We ran a collision-limit estimate on r2SCAN-D4//PBE0-D3(BJ) on the gas-phase reaction Al(iBu)Cl2 → AlCl2 + iBu (remark: not checked against measurements) and found that its upper bound on log10(k∞/s⁻¹) at 200 °C is -14.2, its upper bound on log10(k∞/s⁻¹) at 300 °C is -8.3 and its upper bound on log10(k∞/s⁻¹) at 400 °C is -4.1. When the gas-phase reaction [CoI2]2 → 2 CoI2 is calculated with a collision-limit estimate on ωB97M-V//PBE0-D3(BJ) (remark: not checked against measurements; spin-contaminated; a ground state's spin is unsure; spin-orbit coupling is treated only roughly), the upper bound on log10(k∞/s⁻¹) at 200 °C is 2.8, the upper bound on log10(k∞/s⁻¹) at 300 °C is 5.4 and the upper bound on log10(k∞/s⁻¹) at 400 °C is 7.2. We ran a collision-limit estimate on ωB97M(2)//PBE0-D3(BJ) on the gas-phase reaction Ru(PhEt)(tBu-dad) → Ru(tBu-dad) + PhEt (PhEt: ethylbenzene, tBu-dad: 1,4-di-tert-butyl-1,4-diazabutadiene) (remark: not checked against measurements; far from the other functionals; a ground state's spin is unsure) and found that its upper bound on log10(k∞/s⁻¹) at 200 °C is -17.4, its upper bound on log10(k∞/s⁻¹) at 300 °C is -10.6 and its upper bound on log10(k∞/s⁻¹) at 400 °C is -5.9. We ran a collision-limit estimate on CCSD(T)//PBE0-D3(BJ) on the gas-phase reaction Ru(CO)4(py) → Ru(CO)4 + pyridine (py: pyridine) (remark: not checked against measurements) and found that its upper bound on log10(k∞/s⁻¹) at 200 °C is 6.5, its upper bound on log10(k∞/s⁻¹) at 300 °C is 8.6 and its upper bound on log10(k∞/s⁻¹) at 400 °C is 10.0. When the gas-phase reaction MoCp2H2 → MoCp2H + H is calculated with a collision-limit estimate on CCSD(T)//PBE0-D3(BJ) (remark: not checked against measurements), the upper bound on log10(k∞/s⁻¹) at 200 °C is -14.8, the upper bound on log10(k∞/s⁻¹) at 300 °C is -9.2 and the upper bound on log10(k∞/s⁻¹) at 400 °C is -5.3. When the gas-phase reaction Pd(dmap)2 → Pd(dmap) + dmap (dmap: 1-dimethylamino-2-propoxo) is calculated with a collision-limit estimate on r2SCAN-D4//PBE0-D3(BJ) (remark: not checked against measurements), the upper bound on log10(k∞/s⁻¹) at 200 °C is -20.5, the upper bound on log10(k∞/s⁻¹) at 300 °C is -13.0 and the upper bound on log10(k∞/s⁻¹) at 400 °C is -7.7. We ran a collision-limit estimate on ωB97M(2)//PBE0-D3(BJ) on the gas-phase reaction Co(acac)(CO)2 → Co(CO)2 + acac (acac: acetylacetonato) (remark: not checked against measurements; far from the other functionals; a ground state's spin is unsure) and found that its upper bound on log10(k∞/s⁻¹) at 200 °C is -15.7, its upper bound on log10(k∞/s⁻¹) at 300 °C is -9.7 and its upper bound on log10(k∞/s⁻¹) at 400 °C is -5.4. We ran a collision-limit estimate on ωB97M-V//PBE0-D3(BJ) on the gas-phase reaction Ir(MeCp)(cod) → Ir(MeCp) + cod (cod: 1,5-cyclooctadiene) (remark: not checked against measurements) and found that its upper bound on log10(k∞/s⁻¹) at 200 °C is -32.4, its upper bound on log10(k∞/s⁻¹) at 300 °C is -23.0 and its upper bound on log10(k∞/s⁻¹) at 400 °C is -16.4. When the gas-phase reaction TaCl4(NH2) → TaCl3(NH2) + Cl is calculated with a collision-limit estimate on ωB97M-V//PBE0-D3(BJ) (remark: not checked against measurements), the upper bound on log10(k∞/s⁻¹) at 200 °C is -23.2, the upper bound on log10(k∞/s⁻¹) at 300 °C is -16.0 and the upper bound on log10(k∞/s⁻¹) at 400 °C is -11.0. We ran a collision-limit estimate on ωB97M(2)//PBE0-D3(BJ) on the gas-phase reaction SiCl2(SMe2) → SiCl2 + Me2S (remark: not checked against measurements) and found that its upper bound on log10(k∞/s⁻¹) at 200 °C is 10.2, its upper bound on log10(k∞/s⁻¹) at 300 °C is 11.5 and its upper bound on log10(k∞/s⁻¹) at 400 °C is 12.4. We ran a collision-limit estimate on r2SCAN-D4//PBE0-D3(BJ) on the gas-phase reaction [Ca(Me-amd)2]2 → 2 Ca(Me-amd)2 (Me-amd: N,N'-dimethylacetamidinato) (remark: not checked against measurements) and found that its upper bound on log10(k∞/s⁻¹) at 200 °C is 0.1, its upper bound on log10(k∞/s⁻¹) at 300 °C is 3.5 and its upper bound on log10(k∞/s⁻¹) at 400 °C is 5.9. We ran a collision-limit estimate on ωB97M(2)//PBE0-D3(BJ) on the gas-phase reaction AsMe2(OMe) → AsMe2 + OMe (remark: not checked against measurements) and found that its upper bound on log10(k∞/s⁻¹) at 200 °C is -15.4, its upper bound on log10(k∞/s⁻¹) at 300 °C is -9.5 and its upper bound on log10(k∞/s⁻¹) at 400 °C is -5.3. We ran a collision-limit estimate on ωB97M(2)//PBE0-D3(BJ) on the gas-phase reaction La(tBu)Cl2 → LaCl2 + tBu (remark: not checked against measurements) and found that its upper bound on log10(k∞/s⁻¹) at 200 °C is -8.3, its upper bound on log10(k∞/s⁻¹) at 300 °C is -3.5 and its upper bound on log10(k∞/s⁻¹) at 400 °C is -0.1. When the gas-phase reaction GeCl2(NCMe) → GeCl2 + MeCN (NCMe: acetonitrile) is calculated with a collision-limit estimate on PBE0-D3(BJ) (remark: not checked against measurements), the upper bound on log10(k∞/s⁻¹) at 200 °C is 11.2, the upper bound on log10(k∞/s⁻¹) at 300 °C is 12.2 and the upper bound on log10(k∞/s⁻¹) at 400 °C is 12.8. We ran a collision-limit estimate on ωB97M-V//PBE0-D3(BJ) on the gas-phase reaction Fe(CO)4(py) → Fe(CO)3(py) + CO (py: pyridine) (remark: not checked against measurements; unsure, as CCSD(T) disagrees; a ground state's spin is unsure) and found that its upper bound on log10(k∞/s⁻¹) at 200 °C is 9.2, its upper bound on log10(k∞/s⁻¹) at 300 °C is 11.1 and its upper bound on log10(k∞/s⁻¹) at 400 °C is 12.4. When the gas-phase reaction [AlCl2(NMe2)]2 → 2 AlCl2(NMe2) is calculated with a collision-limit estimate on CCSD(T)//PBE0-D3(BJ) (remark: not checked against measurements), the upper bound on log10(k∞/s⁻¹) at 200 °C is -9.8, the upper bound on log10(k∞/s⁻¹) at 300 °C is -4.5 and the upper bound on log10(k∞/s⁻¹) at 400 °C is -0.9.